Simulation summary

crystal & symmetry & case & experimental value & method & result \\
\hline
HfPdNiAl & P-6m2 & (11-20) surface, 4.1 Å film & - & HSE06 hybrid DFT & calculated bandgap energy 0.00 eV \\
orthorhombic AgAu & Pmma & - & Ag0.5Au0.5 (alloy, Fm-3m): formation enthalpy -0.95 kcal/mol, or -0.0412 eV/atom (solid solution) & MACE-MPA-0 (machine-learned potential) & heat of formation -0.05 eV per atom \\